DFT results

Ta3V3SiGe2 [No. 189] / MS2 (remark: doubtful: it includes the strain energy of another functional's geometry) / E_mix (ref. TaVGe and TaVSi, both P-62m) -13.37 meV atom⁻¹